DFT results

Formula & Symmetry & Case & Functional & Remark & Electron affinity [eV] & observed \\
\hline
Sn$_{2}$Si$_{3}$C$_{2}$Ge$_{3}$ & Cm & (010) facet, 3.8 Å slab & DFT (PBE) & - & 3.9 & - \\
wurtzite cadmium selenide & - & (11-20) facet, 8.6 Å slab & HSE06@PBE & - & 4.0 & CdSe (hexagonal, P63mc): electron affinity = 4.95 eV \\
hafnium titanate (HfTiO$_{4}$) & C2/m & (100) facet, 15.4 Å slab & DFT (PBE) & - & 3.8 & - \\
Si2GeSn & R3m & (11-20) surface, 6.1 Å film, hydrogen-capped & r2SCAN meta-GGA & - & 3.2 & - \\
WSSe & - & neutral sulfur antisite on the tungsten site ($\mathrm{S_{W}}$) in a sheet, supercell size: 36 atoms & DFT (PBE) & doubtful & 5.0 & - \\
GaAlP2 & Pmc21 & (010) surface, 13.4 Å film & r2SCAN meta-GGA & - & 4.1 & - \\
InGa$_{2}$As$_{2}$Sb & P3m1 & (11-20) facet, 6.4 Å slab & r²SCAN+D3(BJ) & - & 4.6 & - \\
vacancy-ordered double perovskite cesium hexachloroplumbate(IV) & - & (110) facet, 3.8 Å slab & DFT (PBE) & - & 5.3 & - \\
tin monosulfide (SnS) & Pnma & (010) facet, 4.0 Å slab & DFT (PBEsol) & - & 4.0 & SnS (Pnma): electron affinity = 3.65 eV (single crystal, 300 K, XPS and IPES) \\
MgCdS2 & P3m1 & (11-20) surface, 12.2 Å film & HSE06@PBE & - & 3.7 & - \\
In2PAs & R3m & (11-20) surface, 4.2 Å film & r2SCAN meta-GGA & - & 3.5 & - \\
6H-CdI2 & P-3m1 & sheet, 2 layers & DFT-LDA & - & 4.2 & - \\